With r²SCAN-L, we obtain for the (100) surface of MgAg3ZnGa in P21/m (14.8 Å film) (remark: doubtful: it includes the strain energy of another functional's geometry) a surface energy γ of 0.91 J m-2.
Calculations on the (100) surface of monoclinic Nb1 Pd8 Ti2 in C2/m, no. 12 (13.2 Å film) with MACE-MPA-0 (machine-learned potential) yield a surface energy γ of 1.91 J m-2.
Calculations on the (101̄1) surface of rhombohedral calcium titanium oxide in R3̄, no. 148 (13.1 Å film) with hybrid DFT (HSE06) yield a surface energy γ of 0.98 J m-2.
With PET-MAD-S 1.6 (machine-learned potential), we obtain for the (010) surface of CsRbAuP in Ama2 (11.4 Å film) a surface energy γ of 0.45 J m-2.